Task: estimate the HSE06 result for Li5Ni [P-62m] (remark: without LO-TO splitting).
Answer: highest-frequency Γ mode without LO–TO splitting 428 cm^-1

Task: estimate the PET-OMat-S (machine-learned potential) result for scandium digermanide [Cmcm] (+2% equibiaxial strain in (001)) (remark: without LO-TO splitting).
Answer: highest-frequency Γ mode without LO–TO splitting 253 cm^-1

Q: What does HSE06 give for MoSi2-type Zr2Pd (remark: without LO-TO splitting)?
A: The highest-frequency Γ mode without LO–TO splitting is 238 cm^-1.

Q: What does PET-MAD-S 1.6 (machine-learned potential) give for CsRbV2P4 [F-43m] (remark: without LO-TO splitting)?
A: The highest-frequency Γ mode without LO–TO splitting is 475 cm^-1.

Q: What does r²SCAN give for RuPt [R-3m] (remark: without LO-TO splitting)?
A: The highest-frequency Γ mode without LO–TO splitting is 274 cm^-1.

Task: estimate the optB88-vdW result for SrLiSb [P-6m2] (remark: without LO-TO splitting).
Answer: highest-frequency Γ mode without LO–TO splitting 380 cm^-1

Task: estimate the HSE06 result for Sn2PbSi5 [P-42m] (remark: without LO-TO splitting).
Answer: highest-frequency Γ mode without LO–TO splitting 436 cm^-1

Q: What does PET-MAD-S 1.6 (machine-learned potential) give for HgGa4P4Se [R3m] (+1.5% equibiaxial strain in (0001)) (remark: without LO-TO splitting)?
A: The highest-frequency Γ mode without LO–TO splitting is 371 cm^-1.

Q: What does PET-OMAD-S (machine-learned potential) give for Na2HgTe2 [I4/mmm] (remark: without LO-TO splitting)?
A: The highest-frequency Γ mode without LO–TO splitting is 208 cm^-1.

Q: What does r2SCAN+D4 give for Ba6Se3TeS2 [C2/m] (-3% biaxial strain in the (001) plane) (remark: without LO-TO splitting)?
A: The highest-frequency Γ mode without LO–TO splitting is 195 cm^-1.

Task: estimate the PBEsol result for D1a WNi4 (uniaxial strain ε = -1.2% along [110]) (remark: without LO-TO splitting).
Answer: highest-frequency Γ mode without LO–TO splitting 276 cm^-1

Task: estimate the PBEsol result for La2Rh2AlSi [P4mm] (using the La2Co2AlSi cell parameters) (remark: without LO-TO splitting).
Answer: highest-frequency Γ mode without LO–TO splitting 371 cm^-1

Q: What does PBEsol give for Co3Sn2Ge2 [Immm] (remark: without LO-TO splitting)?
A: The highest-frequency Γ mode without LO–TO splitting is 266 cm^-1.

Task: estimate the r²SCAN result for Zn3SnTe4 [I-42m] (remark: without LO-TO splitting).
Answer: highest-frequency Γ mode without LO–TO splitting 178 cm^-1

Task: estimate the MACE-MPA-0 (machine-learned potential) result for InAl3P3Sb [P3m1] (on the lattice of InAl3P3As) (remark: without LO-TO splitting).
Answer: highest-frequency Γ mode without LO–TO splitting 474 cm^-1

Q: What does PBEsol give for V4GaC2P [P-6m2] (remark: without LO-TO splitting)?
A: The highest-frequency Γ mode without LO–TO splitting is 689 cm^-1.

Task: estimate the r²SCAN result for LuTeF [R-3m] (remark: without LO-TO splitting).
Answer: highest-frequency Γ mode without LO–TO splitting 437 cm^-1

Q: What does HISS give for BaZnCd3 [I4mm] (remark: without LO-TO splitting)?
A: The highest-frequency Γ mode without LO–TO splitting is 127 cm^-1.

Task: estimate the r²SCAN result for Ca4As2HI [R-3m] (remark: without LO-TO splitting).
Answer: highest-frequency Γ mode without LO–TO splitting 695 cm^-1

Q: What does PET-OMat-S (machine-learned potential) give for La4Au3Zn [P4/mmm] (pressurized to 8 GPa) (remark: without LO-TO splitting)?
A: The highest-frequency Γ mode without LO–TO splitting is 139 cm^-1.

Task: estimate the PET-OMat-S (machine-learned potential) result for SrCa2Zn2Ga2 [R-3m] (remark: without LO-TO splitting).
Answer: highest-frequency Γ mode without LO–TO splitting 188 cm^-1

Task: estimate the PBEsol result for ordered InAs0.5Sb0.5 [R-3m] (remark: without LO-TO splitting).
Answer: highest-frequency Γ mode without LO–TO splitting 128 cm^-1

Q: What does PBEsol give for NiSiP [F-43m] (remark: without LO-TO splitting)?
A: The highest-frequency Γ mode without LO–TO splitting is 266 cm^-1.

Task: estimate the PET-OMAD-S (machine-learned potential) result for Hf4PtPd [P4/mmm] ([001] axis strained by +2.4%, remaining dimensions unchanged) (remark: without LO-TO splitting).
Answer: highest-frequency Γ mode without LO–TO splitting 163 cm^-1

Q: What does PBEsol give for ordered GaAs0.5Sb0.5 [P-4m2] (+0.75% equibiaxial strain in (001)) (remark: without LO-TO splitting)?
A: The highest-frequency Γ mode without LO–TO splitting is 246 cm^-1.

Q: What does PBEsol give for Ag3TiAl4 [P4/mmm] (using the Ag3CoAl4 cell parameters) (remark: without LO-TO splitting)?
A: The highest-frequency Γ mode without LO–TO splitting is 350 cm^-1.

Task: estimate the PBEsol result for LaCuS2 [P3m1] (remark: without LO-TO splitting).
Answer: highest-frequency Γ mode without LO–TO splitting 326 cm^-1

Task: estimate the r²SCAN result for Ti2Te [P63/mmc] (remark: without LO-TO splitting).
Answer: highest-frequency Γ mode without LO–TO splitting 321 cm^-1

Q: What does PET-OMat-S (machine-learned potential) give for TaPd2 [Immm] (+1.2% equibiaxial strain in (001)) (remark: without LO-TO splitting)?
A: The highest-frequency Γ mode without LO–TO splitting is 199 cm^-1.

Q: What does PET-OMat-S (machine-learned potential) give for Cd4Pb2SSe5 [P3m1] (remark: without LO-TO splitting)?
A: The highest-frequency Γ mode without LO–TO splitting is 199 cm^-1.

Task: estimate the PBEsol result for cubic Laves phase TiCo2 (+3% biaxial (110) strain at constant perpendicular cell length) (remark: without LO-TO splitting).
Answer: highest-frequency Γ mode without LO–TO splitting 348 cm^-1

Q: What does PBEsol give for K2Ba2BiSb [P-4m2] (-2.25% biaxial (100) strain at constant perpendicular cell length) (remark: without LO-TO splitting)?
A: The highest-frequency Γ mode without LO–TO splitting is 133 cm^-1.